| Crystal | Symmetry | Case | Method | Remark | Calculated energy band gap [eV] | lab value |
|---|---|---|---|---|---|---|
| RbCN5O2 | Cc | - | r2SCAN meta-GGA | - | 3.1 | - |
| NaCl-type SnTe | - | under uniaxial strain of +0.5% in the [111] direction | TM | - | 0.0 | unstrained SnTe (rock-salt, Fm-3m): band gap 0.3 eV (0 K, direct) |
| Ti8CoPd3 | P4/mmm | - | DFT (PBEsol) | - | 0.0 | - |
| NiAgRh3 | Cm | - | DFT (PBEsol) | - | 0.0 | - |
| Cu3Se2 | R32 | - | optB86b-vdW | - | 0.0 | - |
| MoIr3Mn2 | C2/m | - | r2SCAN meta-GGA | not the ground state; doubtful | 0.0 | - |
| ZnCl2 | - | two-dimensional structure, -0.75% in-plane biaxial strain | DFT-LDA | - | 4.5 | - |
| Pd3Se2 | Cmcm | - | WC | - | 0.0 | - |
| antiperovskite Ca3SnO | Pm-3m | +1.5% uniaxial strain along [111] | HSE12s | - | 0.4 | - |
| B1 ZnS | - | -1.6% equibiaxial strain in (001) | r²SCAN+D3(BJ) | - | 0.0 | unstrained ZnS (β, F-43m): band gap 3.6 eV (0 K) |
| Co2GaGe | Fm-3m | under uniaxial strain of +2.25% in the [111] direction | DFT-LDA | - | 0.0 | - |
| BaHfS4 | C2/c | - | HSE06 hybrid DFT | - | 2.8 | - |
| Ti3C2As | P63/mmc | - | HSE06 hybrid DFT | - | 0.0 | - |
| ordered BaMg0.5Hg0.5O2 | P2/m | - | HSE06 hybrid DFT | - | 3.1 | - |
| Y4PdAu2Zn | R-3m | on the lattice of Y4PdCu2Zn | WC | - | 0.0 | - |
| Mg2SnS4 | I-42m | - | evGW0@r²SCAN | - | 4.6 | Mg2SnS4 (orthorhombic, Pnma): band gap 2.05 eV (approximate) |
| YCoZn4 | F-43m | - | r2SCAN meta-GGA | - | 0.3 | - |
| PbSnHgSe3 | Imm2 | - | HSE06 hybrid DFT | - | 0.0 | - |
| Cd3Zn4S5Se2 | R3m | on the lattice of Mg3Zn4S5Se2 | HSE06 hybrid DFT | - | 1.8 | - |
| Sc2SbSe | R-3m | on the lattice of Sc2SbTe | HSE06 hybrid DFT | - | 0.0 | - |
| ordered W1.5Mo1.5Ni | P4mm | +1.5% [001]/[110] shear strain | r2SCAN meta-GGA | - | 0.0 | - |
| KOsAlH6 | P312 | - | evGW0@PBEsol | - | 4.1 | - |
| TiO2 | P63/mmc | - | WC | - | 3.3 | TiO2 (TiO2(B)): band gap 3.0 eV (n-type) |
| Ti2VMoC4 | C2/m | - | optB88-vdW | - | 0.0 | - |
| cubic TiF3 | - | - | DFT (PBEsol) | - | 0.0 | - |
| ilmenite-type LiNbO3 | - | - | HSE06 hybrid DFT | - | 5.6 | LiNbO3 (R3c): optical gap 3.8 eV (single crystal, onset of fundamental absorption, approximate) |
| NaLiInGaS4 | P1 | - | DFT (PBEsol) | - | 0.7 | - |
| WTe2 | P-6m2 | -1% biaxial strain in the (0001) plane | rev-vdW-DF2 | - | 0.9 | WTe2 (1T'): band gap 0.06 eV (monolayer, film, epitaxial, approximate, spin-orbit gap, STS and ARPES) |
| C2H12N12O4 | C2/c | at a pressure of 4 GPa | rVV10 | - | 1.9 | - |
| C8H7ClO2Ru | P-1 | at a pressure of 4 GPa | HSE06+D3 | - | 3.9 | - |
| Ba3ZnAs2O | P4/mmm | at a pressure of 2 GPa | mTASK | - | 1.8 | - |
| AgPS2 | P4mm | - | HSEsol | - | 0.0 | - |